According to r²SCAN+rVV10, Sc5Hf3C8 (No. 166) has a density of states within about 0.4 eV of the Fermi level of 0.514 states/eV per atom.
According to TM, Ag3BiSe4 (No. 7) has a density of states within about 0.4 eV of the Fermi level of 0.607 states/eV per atom.
At the optPBE-vdW level, Mg2Hg2Zn3CuS8 (No. 6) shows a density of states within about 0.4 eV of the Fermi level of 0.308 states/eV per atom.
According to PBEsol, FePt5 (No. 65) (spin polarization neglected) has a density of states within about 0.4 eV of the Fermi level of 1.807 states/eV per atom and an energy relative to the ferromagnetic start of 1049 meV per Fe atom.